* Mg₂NSr₆ [Fm3̄m], Sr_{Mg}⁰ defect, 36-atom supercell, referenced to the pure elements: optB88-vdW (remark: doubtful: it includes the strain energy of another functional's geometry) formation energy 0.6 eV
* Al₃LaO₆ [C2/c], (001) surface, t_film = 8.2 Å: PBEsol+D3(BJ) EA 2.6 eV
* Ag₃Cu₂ [P4/mmm], (101) surface, t_film = 11.1 Å: DFT (r2SCAN) γ_surf 1.3 J m⁻²
* AgAl₃Cu [I4mm], (110) surface, t_film = 7.9 Å: PBEsol+D3(BJ) work function φ 4.4 eV
* BO₃SbSr₃ [P6₃/mmc], Se_{Sb} defect, substitution level 1/6: DFT (r2SCAN) substitutional energy 0.1 eV
* In₂Te₅ (diindium pentatelluride) [P1], Mn_{In} defect (site 2 of 2), substitution level 1/8: r²SCAN+rVV10 (remark: doubtful: it includes the strain energy of another functional's geometry) substitutional energy 0.4 eV
* AgBa₂LiP₂ [P6̄m2], (112̄0) surface, t_film = 11.1 Å: DFT (r2SCAN) γ_surf 0.8 J m⁻²
* Cu₄Zn₅ [I4/mmm], (110) surface, t_film = 11.2 Å: AM05 work function φ 3.9 eV
* La2Rh3ZnSi4 [P-4m2], Co substituting for Rh (5-fold site), 1 in 12: DFT (r2SCAN) substitutional energy 0.9 eV
* Au₂GaY₃ [P4/mmm]: HSE12+SOC computed energy band gap 0.0 eV
* Fe₆Ge₄Mg [R3̄m], (0001) surface, t_film = 6.5 Å: DFT-PBEsol largest local magnetic moment (spin contribution) 1.874 μ_B
* SbSeO, sheet: DFT-PBEsol IP 4.8 eV
* In₃N₆Sc₂Y [Cm], V_{N}⁰ defect (next to 3 In, 2 Sc and 1 Y), 24-atom supercell, referenced to the pure elements: DFT (r2SCAN) formation energy 3.0 eV
* Cr₂Mo [P6₃/mmc], V_{Cr}⁰ defect (12-fold site), supercell of 36 atoms: DFT-PBEsol electronic DOS in a window of about ±0.4 eV centered on the Fermi energy 1.329 states/eV per atom
* Ag₂Ga₂SeTe₃ [Fmm2]: DFT-PBEsol formation energy per atom -0.2 eV atom⁻¹
* SSe₃SnV [Pm]: r²SCAN+D3(BJ) volume 23 A^3/atom